Calculations on the reaction [C4H7O2]* + HfCl4 → Cl* + [C4H7O2]HfCl3* at a full inhibitor layer of butanoic acid (bound by nPrCOOH → C4H7O2* + ½ H2; 6.1 per nm²) on bare Cu(111) (1.48 nm² cell) with r2SCAN+rVV10 (remark: not checked against measurements) yield an E(adsorbed products) − E(separated reactants) of -0.02 eV.
With rev-vdW-DF2//r2SCAN+rVV10, we obtain for the reaction MoO2Cl2 → MoOCl2* + O* at a full inhibitor layer of butanethiol (bound by BuSH → C4H9S* + ½ H2; 5.0 per nm²), less one molecule per cell, on Mo(110) surface covered by half a monolayer of oxygen on triply coordinated sites in a (2×1) pattern (1.82 nm² cell) (remark: not checked against measurements; the inhibitors move aside, over an unknown barrier; the reference layer relaxed to a lower form) an E(adsorbed products) − E(separated reactants) of -1.22 eV.
With transition-state theory on r2SCAN+rVV10, we obtain for the reaction MoCl5 → MoCl4* + Cl* at a full inhibitor layer of methanesulfonic acid (bound by MeSO3H → CH3SO3* + ½ H2; 5.6 per nm²), less one molecule per cell, on pristine (100) surface of TiN (1.78 nm² cell, gas at 10 Pa) (remark: not checked against measurements; each molecule is taken to wait as the bound ion; from a constrained structure, not a true saddle; the adsorbed precursor is ionized, so this holds only at about one per cell; with estimated vibrations) an Ea(from adsorbed state, 400 °C) in the Arrhenius rate law of 0.41 eV, a log10(ν / s⁻¹) of the reaction out of the adsorbed state at 400 °C of 10.8, a lg(k/s⁻¹) for the reaction starting from the adsorbed state, 400 °C of 7.7 and a log10 of the gross forward rate per site in s⁻¹ at 400 °C, not corrected for the reverse reaction of 4.1.
Calculations on the reaction [C8H17S]* + HfCp(NMe2)3 → NMe2* + [C8H17S]Hf(C5H5)(NMe2)2 (HfCp(NMe2)3 = (cyclopentadienyl)tris(dimethylamido)hafnium) at a full inhibitor layer of 1-octanethiol (bound by OctSH → C8H17S* + ½ H2; 5.7 per nm²) on bare Ru(0001) surface (1.57 nm² cell, gas at 10 Pa) with transition-state theory on optB88-vdW//r2SCAN+rVV10 (remark: not checked against measurements; from a constrained structure, not a true saddle; the final products' energy is unknown; with estimated vibrations) yield a log10 of the net rate per site in s⁻¹ at 150 °C, ignoring competing reactions of -121.2, a log10 of the net rate per site in s⁻¹ at 250 °C, ignoring competing reactions of -99.3 and a log10 of the net rate per site in s⁻¹ at 350 °C, ignoring competing reactions of -84.5.
With r2SCAN+rVV10, we obtain for tricarbonyl(trimethylenemethane)ruthenium adsorbed on bare CoSi2(111), ending in a Si-Co-Si trilayer (1.10 nm² cell) (remark: a lower, reacted state exists; includes a rearrangement of the surface; the adsorbed molecule has a nearly broken bond) a change in surface dipole moment per simulation cell upon adsorption (positive when its positive end faces outward) of 0.13 e Å, an adsorption-induced change in work function, ΔW of -0.30 eV, a zero-point vibrational energy correction to E_ads of 0.03 eV and a harmonic ΔS of adsorption at 250 °C and 1 bar of -237 J/(mol K).
Calculations on the reaction Ru(chd)(CO)2* + H2 → Ru(chd)(CO)(H2)* + CO on β-Si3N4(0001) with 6.0 OH and 6.0 NH per nm², carrying the product of Ru(chd)(CO)3 → Ru(chd)(CO)2* + CO (1.50 nm² cell) with rev-vdW-DF2//r2SCAN+rVV10 (remark: not checked against measurements; the reference surface relaxed to a lower form; the slab has a lower form) yield an activation energy from the adsorbed state of 1.56 eV, a transition-state level, with the zero of energy at the separated reactants of 1.49 eV, a largest step barrier relative to a minimum on the path of 1.69 eV, an E(adsorbed products) − E(separated reactants) of 1.32 eV, an overall reaction energy, separated reactants to separated products of 1.35 eV and a product desorption energy of 0.03 eV.
Calculations on the reaction Ru(EtCp)2 → Ru(EtCp)* + EtCp* (Ru(EtCp)2 = bis(ethylcyclopentadienyl)ruthenium) on amorphous HfO2 with no terminating surface groups (1.19 nm² cell, gas at 10 Pa) with transition-state theory on ωB97M-V//r2SCAN+rVV10 (remark: r2SCAN+rVV10 missed its lab check on sticking probabilities; a lower path may exist; one patch of a glass that a learned potential made) yield a log10(k_rev/s⁻¹) at 250 °C of -4.7.
With optB88-vdW//r2SCAN+rVV10, we obtain for tetrakis(dimethylamido)hafnium adsorbed on a full inhibitor layer of (dimethylamino)trimethylsilane (bound by SiMe3(NMe2) → SiC5H14N* + ½ H2; 1.9 per nm²), less one molecule per cell, on clean c-TaN(100), distorted (1.54 nm² cell) (remark: not checked against measurements; its electronic state is in doubt; the ideal slab's distortion is peculiar to this cell) a non-dissociative adsorption energy (negative if bound) of -1.48 eV.
Calculations on the reaction Hf(NMe2)4 → C8H23HfN4* + H* (by C-H scission; Hf(NMe2)4 = tetrakis(dimethylamido)hafnium) at a full inhibitor layer of acetylacetone (enol) (bound by Hacac → C5H7O2* + H*; 2.6 per nm²) on pristine C54-TiSi2(001) (1.57 nm² cell, gas at 10 Pa) with transition-state theory on r2SCAN+rVV10 (remark: not checked against measurements; other bonds change too; the slab has a lower form; with estimated vibrations) yield a log10(k_rev/s⁻¹) at 250 °C of -1.1.
With rev-vdW-DF2//r2SCAN+rVV10, we obtain for the reaction [C6H5N]H* + Ta(NtBu)(NMe2)3 → [C6H5N]Ta(NtBu)(NMe2)2* + HNMe2 (Ta(NtBu)(NMe2)3 = (tert-butylimido)tris(dimethylamido)tantalum) at a full inhibitor layer of aniline (bound by aniline → C6H6N* + ½ H2; 2.7 per nm²), less one molecule per cell, on bare W(110) (1.48 nm² cell) (remark: not checked against measurements; from a constrained structure, not a true saddle; its electronic state is in doubt) a transition-state level, with the zero of energy at the separated reactants of -0.27 eV and an activation energy from the adsorbed state of 0.74 eV.
With transition-state theory on HSE06-D3(BJ)//r2SCAN+rVV10, we obtain for H2 adsorbed on hydroxylated monoclinic ZrO2(-111), with 4.5 bridging OH per nm², carrying the product of O-H* + Mo(MeCp)(CO)2(NO) → O-Mo(CO)2(NO)* + MeCpH (1.33 nm² cell, gas at 10 Pa) (remark: not checked against measurements; the reference surface relaxed to a lower form) a log10(equilibrium coverage) of the molecularly adsorbed species at 250 °C, as a fraction of sites and with reactions neglected of -6.7.
With transition-state theory on r2SCAN+rVV10, we obtain for the reaction Ru(PhEt)* + H2 → RuH(PhEt)* + H* (with that H on an atom that held the fragment) on amorphous WO3 with 4.1 OH per nm² (a model of tungsten's native oxide), carrying the product of Ru(PhEt)(Et-chd) → Ru(PhEt)* + Et-chd (1.46 nm² cell, gas at 10 Pa) (remark: not checked against measurements; a lower path may exist; one patch of a glass that a learned potential made; the precursor's own reaction is doubtful; the product can fall back, so it assumes a further step that takes 1 s) a log10 of the net rate per site in s⁻¹ at 150 °C, ignoring competing reactions of -9.6, a log10 of the net rate per site in s⁻¹ at 250 °C, ignoring competing reactions of -9.9, a log10 of the net rate per site in s⁻¹ at 350 °C, ignoring competing reactions of -10.0 and a log10 of the net rate per site in s⁻¹ at 450 °C, ignoring competing reactions of -10.2.
With transition-state theory on HSE06-D3(BJ)//r2SCAN+rVV10, we obtain for the reaction O-H* + Ru(EtCp)(NC4H4) → O-Ru(NC4H4)* + EtCpH (Ru(EtCp)(NC4H4) = (ethylcyclopentadienyl)(pyrrolyl)ruthenium) on methylated amorphous SiO2 (a model of SiOCH), with 2.8 Si-CH3 and 1.4 OH per nm² (1.45 nm² cell, gas at 10 Pa) (remark: r2SCAN+rVV10 missed its lab check on sticking probabilities; a lower path may exist; one patch of a glass that a learned potential made; the slab may have a lower form) a lg(k/s⁻¹) for the reaction starting from the adsorbed state, 250 °C of -12.4.
With ωB97M-V//r2SCAN+rVV10, we obtain for tricarbonyl(trimethylenemethane)ruthenium adsorbed on a full inhibitor layer of aniline (bound by aniline → C6H6N* + H*; 2.7 per nm²) on amorphous Al2O3 with no terminating surface groups (1.11 nm² cell) (remark: not checked against measurements; one patch of a glass that a learned potential made) a non-dissociative adsorption energy (negative if bound) of -1.12 eV.
With HSE06-D3(BJ)//r2SCAN+rVV10, we obtain for the reaction O-H* + Ru(EtCp)2 → O-Ru(EtCp)* + EtCpH (Ru(EtCp)2 = bis(ethylcyclopentadienyl)ruthenium) at a full inhibitor layer of (dimethylamino)trimethylsilane (bound by SiMe3(NMe2) + H* → SiC3H9* + C2H7N; 2.5 per nm²) on amorphous Si2N2O (1.7 NH2/nm², 3.4 OH/nm², 3.4 NH/nm²) (1.18 nm² cell) (remark: not checked against measurements; from a constrained structure, not a true saddle; its edge-sharing tetrahedra may be unusually reactive; one patch of a glass that a learned potential made; the slab has a lower form) a transition-state level, with the zero of energy at the separated reactants of 4.42 eV, an activation energy from the adsorbed state of 5.12 eV and an inhibitor-induced shift in transition-state energy (inhibited minus uninhibited surface, each at its best site) of 3.12 eV.
With HSE06-D3(BJ)//r2SCAN+rVV10, we obtain for the reaction MoCl5 → MoCl4* + Cl* at a full inhibitor layer of butylphosphonic acid (bound by BuPO3H2 → PC4H10O3* + H*; 2.8 per nm²) on OH-terminated wz-CoO(0001), 5.7 bridge-bonded OH per nm², a model for cobalt's native oxide (1.40 nm² cell) (remark: not checked against measurements; a product has no bond to the surface, and might desorb; other bonds change too) an E(adsorbed products) − E(separated reactants) of -2.46 eV.